Computed values

| compound | symmetry | method | remark | bulk over shear modulus | longitudinal sound speed [km/s] | transverse sound speed [km/s] | mean sound speed [km/s] | Debye temperature [K] | minimum lattice thermal conductivity [W/(m K)] |
|---|---|---|---|---|---|---|---|---|---|
| In2Sc6B | Fm-3m | r2SCAN | metallic, and in good metals electrons carry most of the heat | 1.36 | 5.66 | 3.45 | 3.81 | 407 | 0.90 |